{"formula": "bare a-InGaZnO₄", "case": "N atom (bonded to 2 C and Si, and to Zn of the surface; one of 2 alike) of intact adsorbed SiMe2(NMe2)2, coverage 0.86 × 10¹⁴ cm⁻²", "xc": "r²SCAN+rVV10", "remark": "one small patch, and a learned potential made the glass", "bond length N-C [Å]": 1.49, "bond length N-Si [Å]": 1.79, "bond length N-Zn (to the surface) [Å]": 2.21, "height above the adsorbate-free surface's top heavy atom [Å]": 1.0}
{"formula": "α-cristobalite SiO2(101) with 4.9 single silanols per nm²", "case": "Mg atom (bonded to 7 C, and to O of the surface) of intact adsorbed MgCp2, coverage 0.61 per nm²", "xc": "PBEsol ΔSCF on r²SCAN+rVV10 geometries", "remark": "not checked against measurements; partly dissociated, with a bond stretched by over 18%", "core-level Mg 2p3/2 binding-energy shift (relative to Mg bonded to 10 C in gaseous MgCp2) [eV]": -0.29}
{"formula": "cyclo[CH2CH2CH2CH2CH2CH2] adsorbed on Ru(0001)", "xc": "RPBE//rev-vdW-DF2", "remark": "the same calculation in rev-vdW-DF2 missed its lab check", "adsorption energy (negative if bound) [eV]": 0.42, "formation energy (against CH4(g) and H2(g)) [eV]": 5.13}
{"formula": "slab model of the tetragonal HfO₂ (101) surface (P42/nmc, free-standing, 3 cation layers)", "case": "3.6 × 3.6 × 5.2 Å cell setting, bare surfaces, lateral lattice parameters relaxed, areas from the unrelaxed slab", "xc": "LDA on r²SCAN+rVV10 geometries", "remark": "not checked against measurements; the film left that phase as it relaxed, and what it became depends on the search", "excess energy per surface area (mean of both faces, relative to the crystal) [J/m²]": 1.097, "energy relative to the bulk monoclinic (P21/c) phase [meV per cation]": 624.7, "magnitude of the difference between its faces' vacuum levels [eV]": 0.00}